Computed values

[r2SCAN + T-matrix and Boltzmann transport] monoclinic hafnium oxide, Mg interstitial defect (Mg_i), defect charge +2, concentration 1e20 cm⁻³, carrier-phonon scattering not included (remark: this method missed its lab check on dopants that give free carriers; the defect's scattering is probably a little low; the host's anharmonic force constants fit less well than usual): mean defect scattering rate of 1.5 THz phonons = 3.4 ns⁻¹, mean defect scattering rate of 2 THz phonons = 12 ns⁻¹, mean defect scattering rate of 3 THz phonons = 69 ns⁻¹, mean defect scattering rate of 4 THz phonons = 83 ns⁻¹, mean defect scattering rate of 6 THz phonons = 110 ns⁻¹, mean defect scattering rate of 8 THz phonons = 110 ns⁻¹
[HSE06 hybrid DFT] β-silicon nitride (space group P6_3/m, no. 176), pair made of a P dopant on a Si site and a Ti dopant on a Si site (P_Si–Ti_Si), lowest-energy configuration for each charge state (remark: the supercell may bias an open shell's anisotropy; not checked against measurements): lowest principal value of the defect elastic dipole, q = -2, Fermi energy at the valence-band maximum (expansion positive) = 12.9 eV, second-largest principal value of the elastic dipole tensor Pij at q = -2 with the Fermi level at the valence band edge (positive sign for expansion) = 13.6 eV, largest eigenvalue of the defect force-dipole tensor at charge -2, with the Fermi level at the valence band edge (positive when the defect expands the lattice) = 27.7 eV
[r2SCAN meta-GGA] titanium dioxide (space group I4_1/amd, no. 141), anatase, (010)[100] shear, remaining stresses relaxed to zero: interatomic distance of the most elongated Ti-O neighbor pair at 0% applied shear strain = 1.933 angstrom, interatomic distance of the most elongated Ti-O neighbor pair at 1.4% applied shear strain = 1.933 angstrom, interatomic distance of the most elongated Ti-O neighbor pair at 3.5% applied shear strain = 1.933 angstrom, interatomic distance of the most elongated Ti-O neighbor pair at 7% applied shear strain = 1.936 angstrom, interatomic distance of the most elongated Ti-O neighbor pair at 10.5% applied shear strain = 1.941 angstrom, interatomic distance of the most elongated Ti-O neighbor pair at 14% applied shear strain = 1.948 angstrom
[LAK with a full core hole on r2SCAN geometries] amorphous indium gallium zinc oxide with an atomic ratio of In:Ga:Zn = 2:1:3, O atom (neighbours Ga at 1.92 Å (which has 5 O), Zn at 1.94 Å (4 O), In at 2.10 Å (6 O)), quenched sample no. 1, free of defects, convolved with a 1 eV broadening function, energies calibrated on the observed peak of ZnO (remark: such values missed their lab check; a learned potential made the glass): E_onset (O K-edge, σ = 0.25 Mb) = 531.66 eV, center of gravity of the O K-edge absorption from 528 to 548 eV = 538.58 eV, energy position of peak 1 of 3 in the O K-edge X-ray absorption near-edge structure = 534.4 eV, photon energy of O K-edge absorption peak 2 of 3 = 540.3 eV, hν at O K-edge XAS peak 3 of 3 = 543.2 eV
[HSE06 hybrid DFT] 4H-silicon carbide, pair made of Si on the C site and a F interstitial defect (Si_C–F_i), at the k site of the C sublattice, magnetization 1 μB (charge state +2) and 0 μB (charge state +1), metastable geometry in charge state +2 (remark: one charge is never the lowest (negative U); such barriers missed their lab check, and real ones can be far lower): classical hole trapping barrier from configuration-coordinate potential energy curves, defect charge +1 before capture = 0.05 eV, Marcus barrier height for hole trapping at the defect with charge +1 = 0.05 eV
[HSE06 hybrid DFT] wurtzite zinc oxide, pair made of a S dopant on an O site and a vacancy on the Zn sublattice (S_O–V_Zn), charge +1, spin 1/2, about C1 symmetry, nucleus: O with 4 Zn at 1.93 to 2.01 Å, 3.7 Å from the atom with the most spin: p contribution to the site's PAW-sphere spin magnetisation = 0.018 electrons
[harmonic transition-state theory on optB88-vdW//rev-vdW-DF2] Ir(acac)3(ads) → Ir(CH3C(O)CC(CH3)O)(acac)2(ads) + H(ads) on O-precovered Ir(211) (5.5 O/nm²), 1.82 nm² cell, acac: acetylacetonate (remark: the same calculation in rev-vdW-DF2 missed its lab check on clean surfaces' barriers; the layer rearranges into a higher form than its reference, and a lower one may exist; the search may have missed a lower arrangement of the layer; any barrier to entering the layer is left out; may be too fast, as any rise to the separated fragments isn't counted): log₁₀ of the reaction probability per gas-surface collision at 300 °C, without blocking by the layer = 0.0
[rev-vdW-DF2] the reaction Ru(dmpd)2* + O* → Ru(dmpd)* + CH3C(CH2)CHC(CH2)(CH3)O* on Ru(10-15) precovered with 5.9 O per nm², 1.69 nm² cell, dmpd: 2,4-dimethylpentadienyl (remark: this method missed its lab check on clean surfaces' barriers; the layer rearranges into a higher form than its reference, and a lower one may exist; the search may have missed a lower arrangement of the layer; DFT didn't follow the whole path): transition-state energy relative to the separately adsorbed reactants = 1.51 eV